wurtz-stannite Cu2MgSe4Si was studied in r2SCAN's bands fitted to HSE06's (with spin-orbit coupling), where its HSE06 band gap of the underlying bands, including spin–orbit coupling equals 2.08 eV.

orthorhombic Bi2InO7Ta in #74 was studied in r2SCAN with the gap of HSE06, with independent particles, where its largest principal refractive index at 450 nm equals 2.62.

Bi12O16(PO4) in I23 was studied in r2SCAN, where its enthalpy of formation equals -1.4 eV per atom.

Within r2SCAN, tetragonal InPu in #123 is found to have a second-highest principal plasma energy divided by the highest of 1, a total solar absorptance of a smooth, flat surface of 39 %, a luminous transmittance in daylight (10 nm film) of 22 %, a LSPR quality factor −ε′/ε″ (λ = 300 nm) of 0.28, a reflectivity R(λ = 300 nm) of 49 % and a polarization contrast in reflectance at 300 nm of 12 points.

the (100) B2 GaRh surface was studied in r2SCAN, where its γ_surf equals 1.5 J m-2.

GeS2 in P63mc was studied in r2SCAN, where its r2SCAN electron-phonon coupling constant λ at a doping of 0.1 electrons per atom equals 0.51, its r2SCAN logarithmically averaged phonon energy ħω_log with 0.1 added electrons per atom equals 22.9 meV, its superconducting critical temperature Tc at an electron doping of 0.1 per atom (anisotropic theory, r2SCAN) equals 3.0 K and its r2SCAN-calculated critical temperature for superconductivity at an electron doping level of 0.1 per atom equals 3.1 K.

Within B3LYP, orthorhombic ordered Mg0.5Zn0.5S in #33 is found to have a total (electronic + ionic) dielectric constant of 8.

Within evGW0 from r2SCAN, AgMg2InTe4 in I-42m is found to have a minimum vertical QP gap in eigenvalue-only self-consistent GW with fixed W (evGW0) of 2.54 eV.

Within r2SCAN+rVV10, trigonal InS3Si in #162 is found to have a shear modulus G of 20 GPa and a tensile modulus of 51 GPa.

Within r2SCAN, rhombohedral Ca4CdS5 in #160 is found to have a net magnetic moment μ of 0.0 μB per atom.

Within Meep, on r2SCAN, rhombohedral CoRu3Y2 in #166 is found to have a WGP extinction ratio at 193 nm of 15.7 dB and a wire-grid polarizer transmittance at 193 nm of 31 %.

Within r2SCAN, orthorhombic B2Ni5Zr in #38 is found to have a cell volume per atom of 11 Å^3/atom.